{"compound": "Bi2 Ca1 O4", "space_group": "#15", "system": "N at the O position, 8f site at (0.22, 0.18, 0.16)", "method": "HSE", "trap level Et − Ev (0/+) [eV]": 1.17, "donor ionization energy (0/+) [eV]": 2.50, "acceptor ionization energy (-/0) [eV]": 1.61, "trap depth Ec − Et (-/0) [eV]": 2.06}
{"compound": "ZrS2", "space_group": "P63mc", "system": "V on Zr's site", "method": "r2SCAN+rVV10 with HSE06 band edges", "number of unpaired spins in charge state +1": 0.00, "number of unpaired spins in charge state 0": 1, "number of unpaired spins in charge state -1": 2}
{"compound": "Mg2 O3 Zn1", "space_group": "#36", "system": "Li at the Zn position", "method": "r2SCAN with HSE06 band edges", "remark": "further charges may be stable", "zero-phonon line for electron capture in charge state 0 [eV]": 2.79, "structural relaxation energy after a defect of charge 0 captures an electron [eV]": 0.99, "⟨ħω⟩ (e⁻ capture, initial q = 0) [meV]": 58, "S (Huang–Rhys, lower bound) for e⁻ capture at q = 0": 17.2, "configuration-coordinate crossing-point barrier for electron capture by the 0 charge state [eV]": 0.82, "vertical emission energy for radiative electron capture by the 0 state [eV]": 1.80}
{"compound": "hexagonal Mn3Ge", "space_group": "P63/mmc", "system": "dilute Ca solute", "method": "r²SCAN", "remark": "it replaces Mn", "dissolution energy at saturation [eV]": 2.89, "solute-induced volume change [Å³ per solute atom]": 27.4}
{"compound": "Cu2 Ge1 Hg1 S2 Se2", "space_group": "#5", "system": "Sb at the Ge position, in the growth limit that most favours this defect", "method": "r2SCAN with HSE06 band edges", "defect formation energy E^f for a mid-gap Fermi level [eV]": 0.97}
{"compound": "Cd3ZnTe4", "space_group": "I-42m", "system": "(001) surface, ending in half a plane of Cd over 2 Te, from the bulk band edges", "method": "r2SCAN+rVV10", "valence band maximum below the vacuum level [eV]": 5.25}
{"compound": "β-Ga2O3", "space_group": "C2/m", "system": "C on O's site next to Ti on Ga's site", "method": "HSE", "trap level Et − Ev (+/3+) [eV]": 1.99, "trap depth Ec − Et (+/3+) [eV]": 2.20, "trap level Et − Ev (-/+) [eV]": 3.23, "trap depth Ec − Et (-/+) [eV]": 0.95}
{"compound": "brannerite-type ZnV2O6", "space_group": "C2/m", "system": "V on Zn's site", "method": "r2SCAN with HSE06 band edges", "FWHM at 300 K of the luminescence from hole capture by a centre of charge +1 [eV]": 0.51}